O-site C near the a-Al₂O₃/a-InGaZn₄O₇ interface (1.9 Å into the amorphous InGaZn4O7 from interface 1) was studied in r2SCAN meta-GGA (remark: one site in one model; shallow levels aren't counted; includes a wider rearrangement of the stack), where its stable defect charge from VBM to CBM of amorphous InGaZn₄O₇ equals 6 e.